Task: estimate the HSE06 result for BaPdSe<sub>2</sub>S<sub>4</sub> (P4<sub>2</sub>/m).
Answer: calculated minimum vertical gap between the valence and conduction bands 1.54 eV

Q: What does r2SCANh give for Mg<sub>5</sub>Al<sub>2</sub>O<sub>8</sub> (R3m)?
A: The calculated minimum vertical gap between the valence and conduction bands is 6.07 eV, the volumetric mass density is 3.63 g/cm^3 and the energy relative to the most stable decomposition products is 41 meV/atom.

Q: What does PBE+U give for Ac<sub>2</sub>NiMnO<sub>6</sub> (Fm-3m)?
A: The calculated minimum vertical gap between the valence and conduction bands is 1.56 eV.

Task: estimate the HSE06 result for ordered Mg<sub>0.5</sub>Cd<sub>0.5</sub>PtO<sub>3</sub> (R3).
Answer: calculated minimum vertical gap between the valence and conduction bands 3.46 eV

Q: What does r2SCANh give for Lu<sub>3</sub>Ta<sub>2</sub>O<sub>9</sub>(OH) (Pc)?
A: The calculated minimum vertical gap between the valence and conduction bands is 4.99 eV, the calculated SOC-corrected band gap is 4.81 eV, the volumetric mass density is 9.46 g/cm^3 and the energy relative to the most stable decomposition products is 47 meV/atom.

Task: estimate the r2SCAN+U+rVV10 result for FeOsCl<sub>8</sub> (P2/c).
Answer: calculated minimum vertical gap between the valence and conduction bands 0.36 eV

Task: estimate the r2SCAN result for LiHgVO4 (P1).
Answer: calculated minimum vertical gap between the valence and conduction bands 3.14 eV

Q: What does HSE06 give for Be<sub>5</sub>BCN<sub>3</sub> (P-6m2)?
A: The calculated minimum vertical gap between the valence and conduction bands is 4.13 eV and the volumetric mass density is 2.70 g/cm^3.

Task: estimate the r2SCAN+U result for VO2 (I4/m).
Answer: calculated minimum vertical gap between the valence and conduction bands 1.09 eV

Q: What does HSE06 give for Mg<sub>3</sub>NiO<sub>4</sub> (Pm-3m)?
A: The calculated minimum vertical gap between the valence and conduction bands is 5.49 eV and the volumetric mass density is 4.42 g/cm^3.

Q: What does HSE06 give for Li<sub>3</sub>SbO<sub>4</sub> (C2/c)?
A: The calculated minimum vertical gap between the valence and conduction bands is 5.18 eV.

Q: What does r2SCAN+rVV10 give for RbGd<sub>3</sub>O<sub>4</sub>F<sub>2</sub> (P2<sub>1</sub>/m)?
A: The calculated minimum vertical gap between the valence and conduction bands is 3.72 eV.

Q: What does HSE06 give for LiClO<sub>3</sub> (P1)?
A: The calculated minimum vertical gap between the valence and conduction bands is 5.26 eV.

Task: estimate the r2SCAN result for Y4MgSe3S4 (Cm).
Answer: calculated minimum vertical gap between the valence and conduction bands 1.50 eV

Q: What does HSE06 give for Rb<sub>2</sub>CuVSe<sub>4</sub> (Fddd)?
A: The calculated minimum vertical gap between the valence and conduction bands is 2.19 eV.

Task: estimate the HSE06 result for PdPt<sub>2</sub>Cl<sub>6</sub> (C2/m).
Answer: calculated minimum vertical gap between the valence and conduction bands 2.00 eV